Computed values

According to PW91, LaB6 (lanthanum hexaboride) (Pm-3m) has a density of states within about 0.2 eV of the Fermi level of 0.131 states/eV per atom. According to GGA-PBE, ordered Ga0.5Al0.5P (P-4m2) has a lattice constant a of 3.896 Å and a lattice constant c of 5.504 Å. At the PET-OMat-S (machine-learned potential) level, a (11-20)-oriented In3As2Sb surface (P3m1) (8.8 Å thick layer) shows a surface energy of 0.4 J/m2. According to rSCAN, a neutral Si vacancy (next to 2 Mo, 5 Si and 3 W) in WMoSi4 (Cmmm) (36-atom cell, from the pure elements) (remark: doubtful: it includes the strain energy of another functional's geometry) has a formation energy of 2.9 eV.